DFT results

* a shorted capacitor of tetragonal (P4mm) BaTiO3 (001) between Ru-ended RuAl(001) electrodes, 16 cation planes thick, ending in TiO2 below and BaO above, CsCl-type RuAl strained to fit the film, abrupt single-domain model, at the bottom electrode: spin-polarized r²SCAN+rVV10 on geometries relaxed without spin (remark: the same calculation in r2SCAN+rVV10 missed its lab check; the electrode is strained by up to 5.9%; carriers spilled into the film in r2SCAN+rVV10, so barriers and fields reflect a pinned band edge, not the interface; includes any change in the interface's bonding) n-type SBH difference between polarization states (away from minus toward the electrode) 0.60 eV
* tetragonal PbTiO₃(001) thin film (space group P4mm) with rhodium (001) top and bottom electrodes shorted together, 17 cation planes thick, ending in TiO2, fcc Rh strained to fit the film, abrupt single-domain model: LDA on r²SCAN+rVV10 geometries (remark: the same calculation in r2SCAN+rVV10 missed its lab check; carriers spilled into the film in r2SCAN+rVV10, so barriers and fields reflect a pinned band edge, not the interface; includes any change in the interface's bonding) n-type SBH difference between polarization states (away from minus toward the electrode) 0.79 eV